[DFT-HSE06] C20H32CdN4O6S2 [P-1], (01-1) surface, ending in H (out of C2O2NH2) over H, 2 H (out of NH2), C2H (out of C3H3), CH2 (out of C3H3), N (out of NH2), 3 H, H, H, C2O2NH (out of C2O2NH2) and C2OH2, from the bulk band edges: E_vac − E_VBM = 5.87 eV
[DFT-HSE06] Ag2CdGeSe3Te(111) surface [Cm], Ag termination above Se and Cd, from the bulk band edges: E_vac − E_VBM = 5.63 eV
[DFT-HSE06] Ca2O4V(111) surface [Pbam], 2 O termination above CaO, from the bulk band edges: E_vac − E_VBM = 4.90 eV
[DFT-r2SCAN] Sr3BCNCl2 [Pnma], (100) surface, ending in Cl over Cl, from the bulk band edges: E_vac − E_VBM = 4.56 eV
[DFT-HSE06] InPb8Rb5(01-12) surface [R-3m], RbPb termination above Rb, from the bulk band edges: E_vac − E_VBM = 2.30 eV
[DFT-r2SCAN] BaO3Ti(001) surface [C2221], BaO2 (out of BaO3) termination above Ti, from the bulk band edges: E_vac − E_VBM = 4.70 eV
[DFT-HSE06] HfPd4Sb4Ti2(110) surface [I-42m], HfPd2Sb2 termination above Pd, from the bulk band edges: E_vac − E_VBM = 4.89 eV
[DFT-r2SCAN] Cd2SnGeP4 [I-4], (101) surface, ending in half a plane of P over Cd, P and Sn, from the bulk band edges: E_vac − E_VBM = 4.85 eV